{"formula": "GeO₂", "sg": "Pa3̄", "case": "(001) surface plane, 9.5 Å film", "xc": "HSE06@PBE", "calculated lowest direct band-gap energy E_dir [eV]": 3.641, "experiment": "bulk GeO2 (rutile, P42/mnm): band gap = 4.68 eV"}
{"formula": "Li₃Al₂GaO₆", "sg": "C2/m", "case": "(010) surface plane, 4.3 Å film", "xc": "PBEsol", "electron affinity χ [eV]": 3.02}
{"formula": "K₄Na₄O₂ICl₃", "sg": "Amm2", "xc": "LDA", "effective mass of electrons [m₀]": 0.37}
{"formula": "CrOCl", "case": "2D sheet", "xc": "PBE", "magnetization M [μB/atom]": 1.00}
{"formula": "In₂AlAsSb₂", "sg": "P3m1", "case": "Zn_Al, 1 in 4", "xc": "SevenNet-0 (machine-learned potential)", "substitutional energy [eV]": 0.12}
{"formula": "wurtzite ZnS", "case": "(112̄0) surface plane, 3.8 Å film", "xc": "PBE+D4", "electron affinity χ [eV]": 3.08, "experiment": "ZnS (phase not stated): electron affinity = 3.8 eV"}
{"formula": "MnTe", "sg": "P6₃/mmc", "case": "(112̄0) surface plane, 6.2 Å film", "xc": "PBEsol", "remark": "not the ground state", "DOS within ~0.4 eV of EF [states/eV per atom]": 0.808, "spin polarisation in the vicinity of the Fermi level [%]": -25.47, "largest single-site spin moment (m_max) [μ_B]": 3.758}
{"formula": "ZrSnS₄", "sg": "P2/m", "case": "2D sheet, 1 layer", "xc": "HSE06", "calculated E_gap [eV]": 1.12}
{"formula": "WMoN₂", "sg": "Pmm2", "xc": "PBEsol", "DOS within ~0.4 eV of EF [states/eV per atom]": 0.518}
{"formula": "Ag", "sg": "C2/m", "case": "V_Ag⁰ (site 1 of 2), 27-atom cell, from the pure elements", "xc": "SCC-DFTB (tight binding)", "formation energy E_f [eV]": 1.22}
{"formula": "NbSe₂", "case": "V_Se⁰ in a sheet, 36-atom cell, Se-rich", "xc": "PBEsol", "remark": "doubtful: it includes the strain energy of another functional's geometry", "formation energy E_f [eV]": 2.00}
{"formula": "Mn6AlGaC2", "sg": "Fm-3m", "xc": "PBE", "cell volume per atom [Å3/atom]": 11.1}